Computed values

At the r2SCAN level, a (1 0 0) slab of Al2Au3Sr [Pnma, no. 62] (Au-terminated, with Sr beneath) shows a work function of 3.19 eV.

According to r2SCAN, a (0 1 0) slab of GaIn2PdPt2Zr3 [Amm2, no. 38] (In-terminated, with Pt beneath) has a work function of 4.60 eV.

At the r2SCAN level, a (0001) slab of Co3GaTi2 [P-3m1, no. 164] (terminated by half a plane of Co, with Ga beneath) shows a work function of 4.18 eV.

At the r2SCAN level, a (0 0 1) slab of Cu3FeS4 [I-42m, no. 121] (terminated by half a plane of Cu, with 2 S beneath) shows a work function of 6.11 eV.

At the r2SCAN level, a (0 0 1) slab of La2MgPt2Zn3 [Cm, no. 8] (Zn-terminated, with LaPt beneath) shows a work function of 3.85 eV.

According to r2SCAN, a (2 0 -1) slab of CLa2Si2W2 [C2/m, no. 12] (La-terminated, with W beneath) has a work function of 2.37 eV.

At the r2SCAN level, the (111) surface of Heusler Cu2ZrAl [Fm-3m] (ending in Zr over Cu) shows a work function of 3.05 eV.

At the r2SCAN level, a (2 0 1) slab of B10NiTh2 [Pbam, no. 55] (terminated by 2 B, with B beneath) shows a work function of 3.71 eV.

At the r2SCAN level, a (0 1 0) slab of enargite-type Cu3S4Sb (CuSbS-terminated, with S beneath) shows a work function of 5.29 eV.

At the r2SCAN level, a (10-11) slab of PSbZr2 [P6_3/mmc, no. 194] (Zr-terminated, with P beneath) shows a work function of 3.12 eV.

At the r²SCAN+rVV10 level, a (10-11) slab of wurtzite indium monobismuthide (terminated by half a plane of In, with Bi beneath) shows a work function of 4.87 eV.

At the r²SCAN+rVV10 level, a (0 0 1) slab of AgAuBaBi2 [P2_1/m, no. 11] (terminated by half a plane of Ag, with Ba beneath) shows a work function of 3.08 eV.

At the r2SCAN level, a (1 0 0) slab of BaGeMg [P4/nmm, no. 129] (terminated by half a plane of BaGeMg, with BaGeMg beneath) shows a work function of 2.47 eV.

According to r2SCAN, a (0 0 1) slab of Cu2HfSi4Ti [P4mm, no. 99] (Si-terminated, with Ti beneath) has a work function of 4.11 eV.

At the r2SCAN level, a (1 1 1) slab of Cr4GaNiSe8 [F-43m, no. 216] (terminated by half a plane of Cr, with Ga beneath) shows a work function of 4.87 eV.

At the r2SCAN level, a (1 1 0) slab of Th3P4-type Ce3S4 (S-terminated, with Ce beneath) shows a work function of 3.15 eV.

At the r2SCAN level, the (010) surface of V3GeC [Cmcm] (ending in Ge over 2 V) shows a work function of 4.58 eV.

According to r2SCAN, a (1 1 0) slab of TiW7 [Im-3m, no. 229] (terminated by 4 W, with TiW3 beneath) has a work function of 4.84 eV.

At the r2SCAN level, a (10-10) slab of AlC3Ta4 MAX phase (terminated by Al (out of Ta4Al), with 4 Ta (out of Ta4Al) and 6 C beneath) shows a work function of 4.05 eV.

At the r2SCAN level, a (1 0 0) slab of CaO6W2 [Pmn2_1, no. 31] (CaO2-terminated, with 2 O beneath) shows a work function of 2.85 eV.

At the r2SCAN level, a (0 0 1) slab of B2Fe4MnSi [I4/mcm, no. 140] (terminated by 2 Fe, with MnB2 beneath) shows a work function of 4.17 eV.

At the r2SCAN level, a (10-10) slab of PPtY [P-6m2, no. 187] (Y-terminated, with Pt beneath) shows a work function of 3.08 eV.

At the r2SCAN level, a (10-11) slab of B3Ni7 [P6_3mc, no. 186] (Ni-terminated, with Ni4B2 beneath) shows a work function of 4.90 eV.

According to r2SCAN, a (1 0 1) slab of B2C2La [P4/mbm, no. 127] (BC-terminated, with BC beneath) has a work function of 3.66 eV.